First-principles data

Q: What does r2SCAN-D4/SMD//B3LYP-D4 give for the aqueous cleavage of the Si-Si bond of SiH-Si at a corner of a ten-atom cage cut from silicon and capped with H, as on a (111) face (a cluster model of silicon) by water (helped by H3PO4) (3 further explicit waters, etchant at 1 mol/L, associative path) (remark: this method missed its lab check)?
A: The Gibbs energy barrier at 25 °C (largest rise from the reactants or any minimum reached first) is 160.3 kJ/mol and the log10 of the Eyring rate per bond in s⁻¹ (25 °C, 1 mol/L of etchant) is -15.3.

Q: What does ωB97M-V/SMD//B3LYP-D4 give for aqueous-phase Si–N bond breaking by HF in silicon nitride modeled by the Si(NH2)3-NH2 cluster (1 further explicit water, etchant at 1 mol/L, associative path) (remark: this method missed its lab check; ωB97M-V's Si-N barriers are far below those from measured etch rates)?
A: The Gibbs energy barrier at 25 °C (largest rise from the reactants or any minimum reached first) is 15.5 kJ/mol and the log10 of the Eyring rate per bond in s⁻¹ (25 °C, 1 mol/L of etchant) is 10.1.

Task: estimate the ωB97M-V/C-PCM//B3LYP-D4 result for Si-Ge bond breaking by H2O, with assistance from H3PO4, in the water-solvated Si(GeH3)3-GeH3 cluster model of SiGe (3 further explicit waters, etchant at 1 mol/L, direct path with no adduct) (remark: this method missed its lab check; rough, as its top isn't a saddle; ωB97M-V's barriers for Ge and SiGe are far above those from measured etch rates).
Answer: Gibbs energy barrier at 25 °C (largest rise from the reactants or any minimum reached first) 149.5 kJ/mol and log10 of the Eyring rate per bond in s⁻¹ (25 °C, 1 mol/L of etchant) -13.4

Q: What does ωB97M-V/C-PCM//B3LYP-D4 give for aqueous-phase scission of the titanium–oxygen bond in TiF3-OTi(OH)3 (a molecular model for TiO2) by the HF2⁻ ion (3 further explicit waters, etchant at 1 mol/L, a path on which the metal first binds the new group) (remark: this method missed its lab check; the metal has fewer neighbors than in many solids, so may react far more easily than its film; the metal may hold too few waters; ωB97M-V's barriers on metals are below measured ones; forms with a further bridge, which can be much lower, were left out)?
A: The Gibbs energy barrier at 25 °C (largest rise from the reactants or any minimum reached first) is 69.4 kJ/mol and the log10 of the Eyring rate per bond in s⁻¹ (25 °C, 1 mol/L of etchant) is 0.6.

Task: estimate the LC-ωPBE-D3(BJ)/SMD//B3LYP-D4 result for the aqueous oxidation of the Si-Si bond of SiF3-SiH2F (a cluster model of silicon) by HO2⁻ (3 further explicit waters, etchant at 1 mol/L, multistep oxidation) (remark: this method missed its lab check).
Answer: Gibbs energy barrier at 25 °C (largest rise from the reactants or any minimum reached first) 68.4 kJ/mol and log10 of the Eyring rate per bond in s⁻¹ (25 °C, 1 mol/L of etchant) 0.8

Q: What does LC-ωPBE-D3(BJ)/SMD//B3LYP-D4 give for aqueous-phase scission of the silicon–germanium bond in Si(OH)3-Ge(SiH3)3 (a molecular model for SiGe) by the OH⁻ ion (3 further explicit waters, etchant at 1 mol/L, associative path) (remark: this method missed its lab check; ωB97M-V's barriers for Ge and SiGe are far above those from measured etch rates)?
A: The Gibbs energy barrier at 25 °C (largest rise from the reactants or any minimum reached first) is 58.7 kJ/mol and the log10 of the Eyring rate per bond in s⁻¹ (25 °C, 1 mol/L of etchant) is 2.5.

Q: What does ωB97M-V/C-PCM//B3LYP-D4 give for the aqueous cleavage of the Si-O bond of Si(CH3)(OH)2-OH (a cluster model of a low-k organosilicate) by OH⁻ (3 further explicit waters, etchant at 1 mol/L, associative path) (remark: this method missed its lab check)?
A: The Gibbs energy barrier at 25 °C (largest rise from the reactants or any minimum reached first) is 50.2 kJ/mol and the log10 of the Eyring rate per bond in s⁻¹ (25 °C, 1 mol/L of etchant) is 4.0.

Task: estimate the ωB97M-V/C-PCM//B3LYP-D4 result for the Si(OH)3-OSi(CH3)3 cluster (model of a silylated oxide or low-k film) undergoing Si-O bond scission by water in aqueous solution (3 further explicit waters, in pure water, associative path) (remark: this method missed its lab check).
Answer: Gibbs energy barrier at 25 °C (largest rise from the reactants or any minimum reached first) 107.3 kJ/mol and log10 of the Eyring rate per bond in s⁻¹ (25 °C, in pure water) -6.0

Task: estimate the ωB97M-V/SMD//B3LYP-D4 result for hydrolytic Si–N scission by the acid H3O⁺(aq) in a Si(OH)3-NHSiH3 cluster representing silicon nitride (6 further explicit waters, etchant at 1 mol/L, associative path) (remark: this method missed its lab check; ωB97M-V's Si-N barriers are far below those from measured etch rates).
Answer: Gibbs energy barrier at 25 °C (largest rise from the reactants or any minimum reached first) 34.4 kJ/mol, log10 of the Eyring rate per bond in s⁻¹ (25 °C, 1 mol/L of etchant) 6.8 and log10 of the second-order Eyring rate constant per bond in L mol⁻¹ s⁻¹ (25 °C, dilute limit) 6.8

Task: estimate the PBE0-D3(BJ)/SMD//B3LYP-D4 result for the HF2⁻ + NH4⁺ cleavage of Si(OH)3-H at its Si-H bond in water (3 further explicit waters, etchant at 1 mol/L, its parts already together, associative path) (remark: this method missed its lab check).
Answer: Gibbs energy barrier at 25 °C (largest rise from the reactants or any minimum reached first) 56.7 kJ/mol and log10 of the Eyring rate per bond in s⁻¹ (25 °C, 1 mol/L of preassociated etchant) 2.9

Task: estimate the LC-ωPBE-D3(BJ)/SMD//B3LYP-D4 result for Si(CH3)(OH)2–OSiH3 + HF2⁻(aq) (Si–O cleavage, low-k SiCOH cluster model) (6 further explicit waters, etchant at 1 mol/L, associative path) (remark: this method missed its lab check).
Answer: Gibbs energy barrier at 25 °C (largest rise from the reactants or any minimum reached first) 63.4 kJ/mol and log10 of the Eyring rate per bond in s⁻¹ (25 °C, 1 mol/L of etchant) 1.7

Task: estimate the ωB97M-V/C-PCM//B3LYP-D4 result for Ge-Si bond oxidation in an aqueous medium with H2O2 as the oxidizing agent (SiGe represented by a GeH2(SiH3)-SiH3 cluster) (no further explicit waters, etchant at 1 mol/L, one-step oxidation) (remark: this method missed its lab check; ωB97M-V's barriers for Ge and SiGe are far above those from measured etch rates).
Answer: Gibbs energy barrier at 25 °C (largest rise from the reactants or any minimum reached first) 169.0 kJ/mol and log10 of the Eyring rate per bond in s⁻¹ (25 °C, 1 mol/L of etchant) -16.8

Task: estimate the DLPNO-CCSD(T)/CBS//B3LYP-D4 plus ωB97M-V/SMD solvation result for aqueous-phase scission of the aluminum–nitrogen bond in AlCl2(H2O)-NH2 (a molecular model for AlN) by HF (3 further explicit waters, etchant at 1 mol/L, a path on which the metal first binds the new group) (remark: this method missed its lab check; the metal has fewer neighbors than in many solids, so may react far more easily than its film; the metal may hold too few waters; ωB97M-V's barriers on metals are below measured ones).
Answer: Gibbs energy barrier at 25 °C (largest rise from the reactants or any minimum reached first) 57.6 kJ/mol and log10 of the Eyring rate per bond in s⁻¹ (25 °C, 1 mol/L of etchant) 2.7

Task: estimate the PBE0-D3(BJ)/SMD//B3LYP-D4 result for the breaking of the silicon-silicon bond in SiF3-SiH3 (a molecular model of silicon) by the NH2O⁻ ion in water (3 further explicit waters, etchant at 1 mol/L, associative path) (remark: this method missed its lab check).
Answer: Gibbs energy barrier at 25 °C (largest rise from the reactants or any minimum reached first) 47.9 kJ/mol and log10 of the Eyring rate per bond in s⁻¹ (25 °C, 1 mol/L of etchant) 4.4

Q: What does LC-ωPBE-D3(BJ)/SMD//B3LYP-D4 give for the aqueous cleavage of the Si-O bond of Si(OH)3-OC(O)CH3 (a cluster model of deposited SiO2) by H3PO4 (3 further explicit waters, etchant at 1 mol/L, associative path) (remark: this method missed its lab check)?
A: The Gibbs energy barrier at 25 °C (largest rise from the reactants or any minimum reached first) is 39.5 kJ/mol and the log10 of the Eyring rate per bond in s⁻¹ (25 °C, 1 mol/L of etchant) is 5.9.

Task: estimate the LC-ωPBE-D3(BJ)/SMD//B3LYP-D4 result for the aqueous cleavage of the Si-H bond of Si-H at a corner of a ten-atom cage cut from silicon and capped with H, as on a (111) face (a cluster model of silicon) by OH⁻ with N(CH3)4⁺ (3 further explicit waters, etchant at 1 mol/L, its parts already together, associative path) (remark: this method missed its lab check).
Answer: Gibbs energy barrier at 25 °C (largest rise from the reactants or any minimum reached first) 76.9 kJ/mol and log10 of the Eyring rate per bond in s⁻¹ (25 °C, 1 mol/L of preassociated etchant) -0.7

Q: What does ωB97M-V/SMD//B3LYP-D4 give for the aqueous cleavage of the Si-N bond of Si(CH3)(NH2)2-NHSiH3 (a cluster model of SiCN) by water (helped by NH3) (3 further explicit waters, etchant at 1 mol/L, an alternative to the lowest path found, associative path) (remark: this method missed its lab check; ωB97M-V's Si-N barriers are far below those from measured etch rates)?
A: The Gibbs energy barrier at 25 °C (largest rise from the reactants or any minimum reached first) is 83.7 kJ/mol.

Q: What does r2SCAN-D4/SMD//B3LYP-D4 give for the aqueous cleavage of the Ge-O bond of Ge(GeH3)(OH)2-OGeH3 (a cluster model of germanium's native oxide) by HF with H3O⁺ (3 further explicit waters, etchant at 1 mol/L, its parts already together, an alternative to the lowest path found, associative path) (remark: this method missed its lab check)?
A: The Gibbs energy barrier at 25 °C (largest rise from the reactants or any minimum reached first) is 22.6 kJ/mol.

Q: What does ωB97M-V/SMD//B3LYP-D4 give for the aqueous cleavage of the Si-N bond of Si(OSi(OH)3)(OH)2-NHSiH3 (a cluster model of nitride with silica on it) by HO2⁻ (keeping its O-O bond) (3 further explicit waters, etchant at 1 mol/L, associative path) (remark: this method missed its lab check; ωB97M-V's Si-N barriers are far below those from measured etch rates)?
A: The Gibbs energy barrier at 25 °C (largest rise from the reactants or any minimum reached first) is 41.3 kJ/mol, the log10 of the Eyring rate per bond in s⁻¹ (25 °C, 1 mol/L of etchant) is 5.6 and the log10 of the second-order Eyring rate constant per bond in L mol⁻¹ s⁻¹ (25 °C, dilute limit) is 9.0.

Task: estimate the r2SCAN-D4/SMD//B3LYP-D4 result for aqueous-phase scission of the cadmium–tellurium bond in Cd(OH)(H2O)2-TeH (a molecular model for CdTe) by H3PO4 (3 further explicit waters, etchant at 1 mol/L, a path on which the metal first binds the new group) (remark: this method missed its lab check; the metal has fewer neighbors than in many solids, so may react far more easily than its film; the metal may hold too few waters; ωB97M-V's barriers on metals are below measured ones).
Answer: Gibbs energy barrier at 25 °C (largest rise from the reactants or any minimum reached first) 59.3 kJ/mol and log10 of the Eyring rate per bond in s⁻¹ (25 °C, 1 mol/L of etchant) 2.4

Task: estimate the r2SCAN-D4/SMD//B3LYP-D4 result for the aqueous Sn(OH)3-OSn(OH)3 + F⁻ reaction (Sn–O cleavage, SnO2 cluster model) (2 further explicit waters, etchant at 1 mol/L, an alternative to the lowest path found, a path on which the metal first binds the new group) (remark: this method missed its lab check; the metal has fewer neighbors than in many solids, so may react far more easily than its film; the metal may hold too few waters; ωB97M-V's barriers on metals are below measured ones; forms with a further bridge, which can be much lower, were left out).
Answer: Gibbs energy barrier at 25 °C (largest rise from the reactants or any minimum reached first) 44.4 kJ/mol

Task: estimate the r2SCAN-D4/SMD//B3LYP-D4 result for the aqueous cleavage of the Si-N bond of Si(NH2)(OH)2-N(SiH3)2 (a cluster model of silicon nitride) by two HF (3 further explicit waters, etchant at 1 mol/L, its parts already together, an alternative to the lowest path found, associative path) (remark: this method missed its lab check; ωB97M-V's Si-N barriers are far below those from measured etch rates).
Answer: Gibbs energy barrier at 25 °C (largest rise from the reactants or any minimum reached first) 27.1 kJ/mol

Q: What does LC-ωPBE-D3(BJ)/SMD//B3LYP-D4 give for aqueous-phase Si–N bond scission in the SiCN cluster model Si(CH3)3-NHSiH3 by HF in the presence of HCl (3 further explicit waters, etchant at 1 mol/L, its parts already together, direct path with no adduct) (remark: this method missed its lab check; ωB97M-V's Si-N barriers are far below those from measured etch rates)?
A: The Gibbs energy barrier at 25 °C (largest rise from the reactants or any minimum reached first) is 40.0 kJ/mol and the log10 of the Eyring rate per bond in s⁻¹ (25 °C, 1 mol/L of preassociated etchant) is 5.8.

Q: What does ωB97M-V/C-PCM//B3LYP-D4 give for the aqueous cleavage of the Si-O bond of Si(OH)3-OH by water (helped by NH4⁺) (3 further explicit waters, etchant at 1 mol/L, associative path) (remark: this method missed its lab check)?
A: The Gibbs energy barrier at 25 °C (largest rise from the reactants or any minimum reached first) is 101.4 kJ/mol and the log10 of the Eyring rate per bond in s⁻¹ (25 °C, 1 mol/L of etchant) is -5.0.

Q: What does r2SCAN-D4/SMD//B3LYP-D4 give for aqueous Si-F bond hydrolysis in the halogen-etched Si model cluster Si(SiH3)3-F (2 further explicit waters, in pure water, associative path) (remark: this method missed its lab check)?
A: The Gibbs energy barrier at 25 °C (largest rise from the reactants or any minimum reached first) is 66.9 kJ/mol and the log10 of the Eyring rate per bond in s⁻¹ (25 °C, in pure water) is 1.1.

Q: What does r2SCAN-D4/SMD//B3LYP-D4 give for the aqueous cleavage of the Si-O bond of Si(C(CH3)3)(OH)2-OSiH3 (a cluster model of a low-k film or a silane's monolayer) by water (3 further explicit waters, in pure water, associative path) (remark: this method missed its lab check)?
A: The Gibbs energy barrier at 25 °C (largest rise from the reactants or any minimum reached first) is 105.1 kJ/mol and the log10 of the Eyring rate per bond in s⁻¹ (25 °C, in pure water) is -5.6.

Task: estimate the PBE0-D3(BJ)/SMD//B3LYP-D4 result for the Si(C2H5)(CH3)2-OSiH3 cluster (model of a silylated oxide or low-k film) undergoing Si-O bond scission by water in aqueous solution (3 further explicit waters, in pure water, direct path with no adduct) (remark: this method missed its lab check).
Answer: Gibbs energy barrier at 25 °C (largest rise from the reactants or any minimum reached first) 136.7 kJ/mol and log10 of the Eyring rate per bond in s⁻¹ (25 °C, in pure water) -11.2

Task: estimate the LC-ωPBE-D3(BJ)/SMD//B3LYP-D4 result for the aqueous cleavage of the Ge-Si bond of Ge(SiH3)3-SiH3 (a cluster model of SiGe) by OH⁻ with N(CH3)4⁺ (3 further explicit waters, etchant at 1 mol/L, its parts already together, direct path with no adduct) (remark: this method missed its lab check; ωB97M-V's barriers for Ge and SiGe are far above those from measured etch rates).
Answer: Gibbs energy barrier at 25 °C (largest rise from the reactants or any minimum reached first) 137.3 kJ/mol and log10 of the Eyring rate per bond in s⁻¹ (25 °C, 1 mol/L of preassociated etchant) -11.3

Task: estimate the ωB97M-V/SMD//B3LYP-D4 result for the aqueous cleavage of the Ge-Ge bond of GeH2-Ge on an edge of a ten-atom cage cut from germanium and capped with H, as on a (100) face (a cluster model of germanium) by HF2⁻ (3 further explicit waters, etchant at 1 mol/L, direct path with no adduct) (remark: this method missed its lab check; rough, as its top isn't a saddle; ωB97M-V's barriers for Ge and SiGe are far above those from measured etch rates).
Answer: Gibbs energy barrier at 25 °C (largest rise from the reactants or any minimum reached first) 139.0 kJ/mol, log10 of the Eyring rate per bond in s⁻¹ (25 °C, 1 mol/L of etchant) -11.6 and log10 of the second-order Eyring rate constant per bond in L mol⁻¹ s⁻¹ (25 °C, dilute limit) -11.6

Task: estimate the ωB97M-V/SMD//B3LYP-D4 result for the aqueous oxidation of the Si-Ge bond of SiH(GeH3)(OH)-GeH3 (a cluster model of SiGe) by H2O2 with NH3 (3 further explicit waters, etchant at 1 mol/L, its parts already together, multistep oxidation) (remark: this method missed its lab check; ωB97M-V's barriers for Ge and SiGe are far above those from measured etch rates).
Answer: Gibbs energy barrier at 25 °C (largest rise from the reactants or any minimum reached first) 47.1 kJ/mol and log10 of the Eyring rate per bond in s⁻¹ (25 °C, 1 mol/L of preassociated etchant) 4.5

Q: What does LC-ωPBE-D3(BJ)/SMD//B3LYP-D4 give for aqueous HF-assisted peracetic acid oxidation of the Si-Si bond of SiF3-SiH3, a cluster model for silicon (3 further explicit waters, etchant at 1 mol/L, its parts already together, multistep oxidation) (remark: this method missed its lab check)?
A: The Gibbs energy barrier at 25 °C (largest rise from the reactants or any minimum reached first) is 67.1 kJ/mol and the log10 of the Eyring rate per bond in s⁻¹ (25 °C, 1 mol/L of preassociated etchant) is 1.0.

Q: What does ωB97M-V/SMD//B3LYP-D4 give for the aqueous cleavage of the Si-N bond of Si(OSiH3)(NH2)2-NHSiH3 (a cluster model of silicon oxynitride) by HO2⁻ (keeping its O-O bond) (3 further explicit waters, etchant at 1 mol/L, associative path) (remark: this method missed its lab check; ωB97M-V's Si-N barriers are far below those from measured etch rates)?
A: The Gibbs energy barrier at 25 °C (largest rise from the reactants or any minimum reached first) is 45.1 kJ/mol, the log10 of the Eyring rate per bond in s⁻¹ (25 °C, 1 mol/L of etchant) is 4.9 and the log10 of the second-order Eyring rate constant per bond in L mol⁻¹ s⁻¹ (25 °C, dilute limit) is 4.9.